Computed values

When the gas-phase dissociative ionization e⁻ + EtOH → CH2OH⁺ + CH3 + 2 e⁻ (parent molecule: ethanol) is calculated with ωB97M-V//ωB97X-D3(BJ), the minimum energy thermochemically required for the reaction at 0 K is 11.15 eV.
We ran r2SCAN-D4//ωB97X-D3(BJ) on the reaction TaCl2Br3(g) + e⁻ → TaClBr3⁻(g) + Cl(g) (remark: not checked against measurements) and found that its minimum energy thermochemically required for the reaction at 0 K is 1.78 eV.
We ran PBE0-D3(BJ)//ωB97X-D3(BJ) on the gas-phase dissociative electron attachment e⁻ + HfCl3(NiPr2) → HfCl3 + NiPr2⁻ (remark: not checked against measurements) and found that its minimum energy thermochemically required for the reaction at 0 K is 3.57 eV.
When the gas-phase dissociative electron attachment e⁻ + SiHMe3 → SiHMe2 + CH3⁻ is calculated with PBE0-D3(BJ)//ωB97X-D3(BJ) (remark: not checked against measurements), the minimum energy thermochemically required for the reaction at 0 K is 3.81 eV.
When the gas-phase dissociative electron attachment e⁻ + Se(NHMe)2 → Se(NHMe)⁻ + NHMe is calculated with PBE0-D3(BJ)//ωB97X-D3(BJ) (remark: not checked against measurements), the minimum energy thermochemically required for the reaction at 0 K is 0.75 eV.
We ran CCSD(T)//ωB97X-D3(BJ) on the gas-phase dissociative ionization e⁻ + MoO(OEt) → Mo(OEt)⁺ + O + 2 e⁻ (remark: not checked against measurements; some of this molecule's thresholds have a large triples correction) and found that its minimum energy thermochemically required for the reaction at 0 K is 13.89 eV.
We ran PBE0-D3(BJ)//ωB97X-D3(BJ) on dissociative ionization of gaseous CoBr(CO)3 to CoBr(CO)2⁺ + CO + 2e⁻ by electron impact (remark: not checked against measurements; a ground state's spin is unsure) and found that its minimum energy thermochemically required for the reaction at 0 K is 9.58 eV.
When the dissociation of an isolated IrHCl2 molecule into IrHCl and Cl⁻ upon capture of a free electron is calculated with B2GP-PLYP-D3(BJ)//ωB97X-D3(BJ) (remark: not checked against measurements), the minimum energy thermochemically required for the reaction at 0 K is 0.26 eV.